According to PBEsol ΔSCF on HSE06 geometries, an O atom (bonded to 3 Hf at 2.01 to 2.09 Å; 2.4 Å from the defect's centre; 3.3 Å into the monoclinic HfO2 from the interface) at an O vacancy (charge 0; 2.5 Å into the monoclinic HfO2 from the interface) in a stack of monoclinic HfO₂(001) film on an amorphous SiO₂ substrate (remark: atoms' shifts narrowly missed their lab check; one small model of the interface) has an O 1s CLS vs. the same atom with the defect absent of 0.03 eV, an O 1s core-level shift in the initial-state approximation, with respect to the same atom in the absence of the defect of 0.14 eV and an O 1s ΔBE, final-state part (with defect minus without, same atom) of -0.11 eV.
According to DFT (PBEsol), random substitution of lanthanum by aluminum in LaAl₂ in Fd-3m (concentration 18% on the lanthanum sublattice, 5.9 per 100 sites overall) has a root mean square deviation (RMSD) of atomic positions from the lattice sites of 0.16 angstrom and a largest principal strain against the equal-volume perfect lattice in any cell, good to 2 points of 0.9 %.
According to binary-encounter-Bethe (BEB) theory on Hartree-Fock orbitals with an ωB97M-V threshold, gaseous InCl2(hfac) (name: dichloro(hexafluoroacetylacetonato)indium) (remark: not checked against measurements) has an electron-impact total ionization cross section (TICS) at 100 eV of 23.0 Å², an electron-impact total ionization cross section (TICS) at 200 eV of 20.4 Å², an electron-impact total ionization cross section (TICS) at 500 eV of 13.1 Å² and an electron-impact total ionization cross section (TICS) at 1000 eV of 8.29 Å².
According to HSE06-D3(BJ)//r²SCAN+rVV10, the reaction Si2H6 → SiH3* + SiH3* (dissociative adsorption) on bare HfO₂(-111) (monoclinic) (A_cell = 1.31 nm²) (remark: r2SCAN+rVV10 missed its lab check on barriers; a barrierless path may exist; a higher saddle may lie on the way) has a reaction barrier with respect to the adsorbed initial state of 0.60 eV, an ETS relative to the separated reactants of -0.67 eV, an Ea,rev of 1.02 eV and an overall energy barrier (largest rise from any state to a subsequent one) of 0.60 eV.
At the transition-state theory on r²SCAN+rVV10 level, a single In adatom at an A step (with a square microfacet) of Ir(111) (remark: this method missed its lab check on barriers) shows a Γ_edge per path for hops along the step foot at 25 °C of 4500 s⁻¹, a Γ_edge per path for hops along the step foot at 100 °C of 270000 s⁻¹, a Γ_edge per path for hops along the step foot at 250 °C of 2.9e+07 s⁻¹ and a Γ_edge per path for hops along the step foot at 400 °C of 3.9e+08 s⁻¹.
At the harmonic transition-state theory on rev-vdW-DF2 level, SiHCl₃* ⟶ SiHCl₂* + Cl* on a 5.1 nm⁻² F-precovered, Si-terminated IrSi(011) surface (b < a < c) (slab cell with a surface area of 1.57 nm²) (remark: this method missed its lab check on clean surfaces' barriers; the saddle has no imaginary mode on a rigid slab; the saddle is mainly another motion than the bond's breaking) shows a log10 kf(200 °C) in s⁻¹ of 1.2, a log10 kf(300 °C) in s⁻¹ of 3.0, a log10 kf(400 °C) in s⁻¹ of 4.2, a 300 °C reverse rate constant per site at unit coverages, log10(k/s⁻¹) of -1.0 and a log10 of the reactive sticking coefficient at 300 °C, neglecting site blocking by the layer of -9.5.
According to r²SCAN ΔSCF on r²SCAN+rVV10 geometries, a surface Ru atom (bonded to O and 9 Ru, and to N of the adsorbate; 1.1 Å below the adsorbate-free surface's top heavy atom; one of 2 alike) beside intact adsorbed NH on Ru(0001), with a quarter layer of O in hcp hollows (2×2) (coverage 0.99 per nm²) has a Ru 3d5/2 binding energy (referenced to the Fermi level, calibrated to one measured line) of 280.28 eV, an EB(Ru 3d5/2) − EB(substrate Ru 3d5/2) of 0.28 eV, an initial-state Ru 3d5/2 chemical shift referenced to the substrate signal of 0.33 eV and a Ru 3d5/2 XPS shift due to final-state effects, measured from the substrate's own peak of -0.05 eV.
At the PBEsol on HSE06 geometries level, Mg on Al's site next to a vacancy of N in wurtzite AlN in P63mc (charge -1, spin 1/2, about Cs symmetry, nucleus: Mg with 3 N at 2.03 to 2.07 Å, part of the defect, 3.0 Å from the atom with the most spin) (remark: the isotropic part lacks core polarization) shows an isotropic HFCC of magnesium-25 of -0.65 MHz and a ²⁵Mg axial hyperfine parameter b (A∥ = a + 2b) of -0.61 MHz.
According to r²SCAN+rVV10//rev-vdW-DF2, Cl elimination from adsorbed SiCl₂F to adsorbed SiClF on Si-terminated ZrSi₂(021) (lattice axes c < a < b) (remark: the same calculation in rev-vdW-DF2 missed its lab check; the saddle has no imaginary mode on a rigid slab; the barrier may be too low, as DFT didn't follow the whole path) has an activation energy from the adsorbed reactant of 0.57 eV.
At the DD-PBE0 on HSE06 geometries level, a defect pair of a substitutional germanium impurity at the silicon site and a substitutional vanadium impurity at the silicon site in 4H-carborundum (4H polytype, charge 0, spin 1/2, on the hexagonal site of Si and the quasi-cubic site of Si, about Cs symmetry, nucleus: Si with 4 C at 1.86 to 1.89 Å, 3.13 Å from the atom with the most spin, mean of 2 alike) (remark: the isotropic part lacks core polarization) shows an isotropic part of the ²⁹Si hyperfine tensor of -25.4 MHz and a ²⁹Si dipolar hyperfine coupling T (A∥ = a_iso + 2T) of -1.69 MHz.
According to rev-vdW-DF2//r²SCAN+rVV10, the reaction O-ZnMe* + H2O → O-Zn(OH)* + CH4 (co-reactant's ligand exchange; following O-H* + ZnMe2 → O-ZnMe* + CH4; the grafted Zn is bonded to two O of the surface) on a-InGaZnO₄ slab with a surface OH concentration of 6.9 per nm² (A_cell = 1.16 nm²) (remark: r2SCAN+rVV10 missed its lab check on barriers; a lower path may exist; one patch of a glass that a learned potential made; the barrier may be largely the molecule's release from another site) has a reaction barrier with respect to the adsorbed initial state of 1.43 eV, an ETS relative to the separated reactants of 0.57 eV and a backward activation energy from the adsorbed product complex of 0.92 eV.
According to r²SCAN on r²SCAN+rVV10 geometries, a surface O atom (bonded to H and 2 La, and to Al of the adsorbate; donating an H bond to O; 0.1 Å above the adsorbate-free surface's top heavy atom) beside the adsorbed product of the step O-H* + AlMe2(OiPr) → O-AlMe(OiPr)* + CH4 on hydroxylated hexagonal La2O3(0001), with 10.0 OH per nm² (coverage 0.83 per nm²) (remark: one of several forms of this termination; the surface is metastable, as it has a lower form; the product may have lower forms; a little less sure, as it converged slowly) has a final-state Bader charge of O, including the core-hole charge of -0.94 e.
At the CCSD(T)//ωB97X-D3(BJ) level, the gas-phase ligand exchange RuHCl(CO)3 + SiH4 → RuH2(CO)3 + SiH3Cl (remark: not checked against measurements) shows an enthalpy change of the reaction at 298 K of 10.7 kJ/mol.
At the r2SCAN meta-GGA level, helium trapped by the aluminum vacancy in NbAl₃ (niobium trialuminide) in I4/mmm (most favorable of the nonequivalent Al sites, He surrounded by 4 Nb and 8 Al atoms) (remark: not checked against measurements) shows an Eb of interstitial He to the vacancy (no ZPE, Eb > 0 for attraction) of 2.41 eV and a binding energy Eb between the vacancy and the He interstitial (zero-point vibrations included, positive if binding is favourable) of 2.46 eV.
At the r²SCAN ΔSCF on r²SCAN+rVV10 geometries level, a surface Co atom (bonded to 9 Co, and to Al of the adsorbate; 0.1 Å below the adsorbate-free surface's top heavy atom; one of 2 alike) beside the adsorbed product of the step AlCl3 → AlCl2* + Cl* on bare Co(0001) surface (1.19 nm⁻² coverage) (remark: its lab check passed, but had no case like this; its calibration, in a metal, may not carry over; the product may have lower forms; about the mean of a spin-split line) shows a Co 2p3/2 binding energy (referenced to the Fermi level, calibrated to one measured line) of 778.39 eV.
According to RPBE//r²SCAN+rVV10, the reaction O-Zr(C5H5)(NMe2)2* + H2 → O-ZrH(C5H5)(NMe2)* + HNMe2 (co-reactant's ligand exchange; following O-H* + ZrCp(NMe2)3 → O-Zr(C5H5)(NMe2)2* + HNMe2; the grafted Zr is bonded to one O of the surface) on hydroxylated α-cristobalite SiO₂(101) (single silanols, 4.9 OH/nm²) (A_cell = 1.63 nm²) (remark: not checked against measurements; includes a rearrangement after desorption; other bonds change too) has an energy of desorption of the volatile reaction product of -1.03 eV.
At the PBEsol at r²SCAN's lattice level, Li on Al's site in α-Al2O3 in R-3c (charge -2, C3 symmetry) shows an average Li–O bond length over 3 bonds to the defect Li of 1.903 angstrom.
According to harmonic transition-state theory on rev-vdW-DF2, the SiHCl₃* → SiCl₃* + H* step on Si-terminated Mo₃Si(110) at a N(CH₃)₂ precoverage of 3.7 nm⁻² (slab cell with a surface area of 1.35 nm²) (remark: this method missed its lab check on clean surfaces' barriers; the layer rearranges into a higher form than its reference, and a lower one may exist; the search may have missed a lower arrangement of the layer; any barrier to entering the layer is left out; may be too fast, as any rise to the separated fragments isn't counted) has a log10 of the reactive sticking coefficient at 300 °C, neglecting site blocking by the layer of -6.6.
According to rev-vdW-DF2 with HSE06 band edges, Pd_{Cd} in wurtzite cadmium(II) sulfide in P6₃mc (atoms exchanged with reservoirs of the pure elements) (remark: not checked against measurements) has a ΔHf (EF = E_VBM + Eg/2) of 2.43 eV and a stable charge state q at midgap EF of 0.00 e.
According to LAK on r²SCAN geometries, a Ga atom (bonded to 4 O; 1.99 Å from the defect) at an O vacancy (charge +2; the missing O was bonded to 2 Ga and 1 Zn; nearest metals Ga at 2.0 Å, Ga at 2.1 Å, Zn at 2.1 Å, Ga at 2.2 Å and Ga at 3.2 Å) in amorphous Ga-Zn oxide (Ga:Zn = 1:1) (remark: such values missed their lab check; a learned potential made the glass; includes a lasting rearrangement of the glass) has a ⁷¹Ga quadrupole coupling C_Q (eQV_zz/h) of 40.3 MHz.
At the rev-vdW-DF2 level, *CH₃C(CH₃)N → *CH₃C(CH₂)N + *H on NiAl(100) (Al-terminated) (remark: not checked against measurements) shows a ΔE of reaction with adsorbates at infinite separation of -0.44 eV.
At the r²SCAN on HSE06 geometries level, Os_{Zr} in monoclinic zirconium oxide (charge +2, spin 1, about C1 symmetry, nucleus: O with 1 Os at 2.02 Å and 3 Zr at 2.24 to 2.39 Å, 2.02 Å from the atom with the most spin) (remark: in a test radical the isotropic part was over 25% off the all-electron value) shows a ¹⁷O isotropic hyperfine coupling constant of -7.86 MHz and an anisotropic ¹⁷O hyperfine coupling constant b (A∥ = a + 2b) of -4.67 MHz.
According to HSE06 hybrid DFT, the Al_{Ga}–Li_{Ga} center in monoclinic gallia (charge 0, spin 1, on the Ga site with 4 O at a mean 1.84 Å and the Ga site with 6 O at a mean 2.00 Å, about C1 symmetry, nucleus: Al with 6 O at 1.88 to 1.99 Å, part of the defect, 3.65 Å from the atom with the most spin) (remark: the isotropic part lacks core polarization) has a ²⁷Al Fermi contact coupling A_iso of -9.75 MHz and a ²⁷Al anisotropic hyperfine constant b (A∥ = a + 2b) of 0.55 MHz.
According to r²SCAN-D4//ωB97X-D3(BJ), the homogeneous gas-phase protolytic reaction between Ru(OH)₂F₃ and H₂O producing Ru(OH)₃F₂ and HF (remark: the same calculation in ωB97M-V missed its lab check on activation energies) has an activation enthalpy at 298 K relative to the separated reactants on the doublet surface of -13.5 kJ/mol.